First-principles data

A sheet of HfTiVSe6 (Cm) (2 layers) was studied in rVV10, where its N(E) within ~0.2 eV of E_F equals 0.492 states/eV per atom, its spin polarization near the Fermi level equals 77.04 % and its maximum site-projected spin moment equals 1.195 μB.
Within MGGAC, a slab model of the (10-10) surface of GeNi (approximately 10 Å thick, with Pd on the outermost Ni sites) is found to have a N(E) within ~0.2 eV of E_F of 0.496 states/eV per atom.
Within DFT (PBEsol), trigonal IrPd2Te6 (P-31m) is found to have a N(E) within ~0.2 eV of E_F of 0.403 states/eV per atom, a Hill shear modulus of 31.57 GPa, a polycrystalline Young's modulus (Hill) of 82.02 GPa, an elastic tensor component C11 of 131.8 GPa, an elastic tensor component C12 of 59.45 GPa and an elastic tensor component C13 of 43.86 GPa.
Within HSE06 hybrid DFT, a (100) film of CePd2Si2 (about 8 Å thick, with La for the outermost Ce) is found to have a N(E) within ~0.2 eV of E_F of 0.474 states/eV per atom, a spin polarization near the Fermi level of 2.25 % and a maximum site-projected spin moment of 0.969 μB.
Within rev-vdW-DF2, the orthorhombic Ag4ScY (100) surface (Cmmm) (t_film = 5.1 Å) is found to have a N(E) within ~0.2 eV of E_F of 0.956 states/eV per atom.
the tetragonal Ge2TaTi2 (100) surface (P4/mbm) (t_film = 13.5 Å) was studied in SCAN+rVV10, where its N(E) within ~0.2 eV of E_F equals 0.719 states/eV per atom.
Within r²SCAN+SOC, the trigonal Cu2Pt3 (10-10) surface (P-3m1) (t_film = 4.7 Å) is found to have a N(E) within ~0.2 eV of E_F of 0.907 states/eV per atom.
Within r2SCAN meta-GGA, the (110) surface of ScZrP2 (P4/mmm) (5.2 Å film) is found to have a N(E) within ~0.2 eV of E_F of 0.337 states/eV per atom.
Within r2SCAN meta-GGA, orthorhombic CaCuO2 (Cmmm) is found to have a N(E) within ~0.2 eV of E_F of 0.216 states/eV per atom.
tetragonal MoNbO4 (I-4m2) was studied in HSE06 hybrid DFT, where its N(E) within ~0.2 eV of E_F equals 0.205 states/eV per atom.
the trigonal In3Sb2 (10-10) surface (P-3m1) (t_film = 4.2 Å) was studied in MGGAC (remark: doubtful), where its N(E) within ~0.2 eV of E_F equals 0.552 states/eV per atom.
Within r²SCAN+D3(BJ)-ATM+SOC, the rhombohedral AlCTa2 (11-20) surface (R3m) (t_film = 4.6 Å) is found to have a N(E) within ~0.2 eV of E_F of 0.491 states/eV per atom.